1. Sn2Pt2Se7S, sheet: r2SCAN (remark: doubtful: it includes the strain energy of another functional's geometry) formation energy from the elements -0.44 eV atom⁻¹
2. monoclinic KAgGeO₃ [C2/c, no. 15]: PBE+D3(BJ) (remark: doubtful: it includes the strain energy of another functional's geometry) formation energy from the elements -1.29 eV atom⁻¹
3. orthorhombic Zr₃TiN₂(010) surface [Amm2, no. 38], 11.5 Å slab: PBE nearest-neighbor distance averaged over all atoms 2.178 Å, distance between the top and bottom atomic planes of the slab 10.50 Å, shortest interatomic contact 2.097 Å
4. 4H-tin disulfide, atomically thin sheet, 1L: PBE+D3(BJ) cleavage energy E_cl 0.31 J/m²
5. monoclinic zirconia(001) surface [P2₁/c, no. 14], 5.2 Å slab: PBEsol CBM depth below vacuum 3.17 eV [measured: ZrO2 (phase not stated): electron affinity 2.4 eV]
6. beta-TaNO(001) surface [P2₁/c, no. 14], 5.1 Å slab: PET-OMat-S+D3(BJ) (machine-learned potential) surface energy 1.96 J/m²
7. trigonal CSi₃ [P3m1, no. 156], Al atom occupying a C lattice site (site 1 of 2), 1 of 8 replaced: SCAN (remark: doubtful: it includes the strain energy of another functional's geometry) substitutional energy 1.57 eV
8. hexagonal LiHg₃(0001) surface [P6₃/mmc, no. 194], 4.8 Å slab: PBEsol (remark: doubtful) D(E) averaged from about 0.2 eV below to about 0.2 eV above E_F 0.447 states/eV per atom
9. tetragonal GaAlSb₂ [P-4m2, no. 115]: PW91 calculated maximum gap around the Fermi energy 0.557 eV, calculated gap between the highest occupied and lowest unoccupied levels 0.557 eV
10. CuPt-ordered Ga₂PAs, neutral interstitial Cu, 28-atom simulation cell: PBEsol maximum atomic displacement in the host lattice 0.073 Å
11. monoclinic Cs₂NaLiH₄O₄ [Cm, no. 8]: PBEsol (remark: doubtful) hole effective mass (harmonic mean over directions) 1.985 m_e
12. orthorhombic WHfO₄(100) surface [Pmn2₁, no. 31], 7.6 Å slab: PBE D(E) averaged from about 0.2 eV below to about 0.2 eV above E_F 0.325 states/eV per atom
13. rock-salt cesium fluoride(110) surface [Fm-3m, no. 225], 6.3 Å slab: PBEsol ionization energy 5.04 eV
14. orthorhombic magnesium silicon nitride(010) surface [Pna2₁, no. 33], 16.2 Å slab: HSE06 CBM depth below vacuum 2.11 eV
15. monoclinic Bi₄Se₄IBr₃ [Pm, no. 6]: r2SCAN average volume per atom 32.7 Å³/atom
16. CsSbO2 [C2/c], (001) surface, 9.4 Å film: PBEsol ionization energy 4.37 eV
17. CdMnBr3Cl, sheet: PBEsol ionization energy 6.05 eV
18. monoclinic Al₆AsP₂Sb₃ [Cm, no. 8]: PET-OMat-S (machine-learned potential) bulk modulus K 58 GPa
19. wurtzite HgS [P63mc], (11-20) surface, 8.3 Å film: PBEsol ionization energy 5.71 eV [measured: HgS (phase not stated): ionisation energy 5.9 eV (photoelectric threshold)]
20. monoclinic Nb₂W₃Mo₂ [C2/m, no. 12]: PBE D(E) averaged from about 0.2 eV below to about 0.2 eV above E_F 0.458 states/eV per atom
21. rhombohedral Li₂BiSbO₆ [R3, no. 146]: PBE+D3(BJ) electron effective mass 0.47 m_e
22. FeNi2C [Cc]: PBEsol crystallographic density D_x 8.017 g/cm3, nearest-neighbor distance averaged over all atoms 1.865 Å, lattice constant a 7.855 Å, lattice constant b 4.522 Å, unit cell dimension c 5.052 Å, conventional unit cell angle β 121.2 °
23. Ga3Al3As2N4 [Cm]: PBEsol electron effective mass 0.16 m_e
24. monoclinic CoNiSi₂ [P2₁, no. 4]: PBE (remark: doubtful: it includes the strain energy of another functional's geometry) formation energy from the elements -0.50 eV atom⁻¹
25. ramsdellite MnO2 [Pnma], (001) surface, 6.9 Å film: PBE (remark: not the ground state) ionization energy 6.72 eV
26. tetragonal Pb₂HfSnO₆ [P4mm, no. 99]: r2SCAN lattice constant a 5.790 Å, crystallographic density D_x 9.622 g/cm3, nearest-neighbor distance averaged over all atoms 2.143 Å, average bond length from Sn to its 5 closest atoms 2.046 Å
27. orthorhombic PdAuSn₈(010) surface [C222, no. 21], 11.6 Å slab: PBE surface energy 0.33 J/m²
28. tetragonal Fe₃Ni₂(110) surface [I4/mmm, no. 139], 7.1 Å slab: r2SCAN calculated band gap 0.00 eV
29. trigonal WSSe [P-3m1, no. 164], atomically thin sheet, 1L: optB88-vdW (remark: doubtful) CBM depth below vacuum 3.55 eV
30. HfTiSi2, (100) film, about 7 Å thick (on the ordered crystal's own axes), with Nb for the outermost Ti: PBEsol D(E) averaged from about 0.2 eV below to about 0.2 eV above E_F 0.658 states/eV per atom
31. rhombohedral In₂SeS [R3m, no. 160], atomically thin sheet, 4-layer: LDA calculated direct gap E_g,dir 0.640 eV
32. rhombohedral InCu₃O₂(0001) surface [R-3m, no. 166], 6.5 Å slab: PBEsol surface energy 0.11 J/m²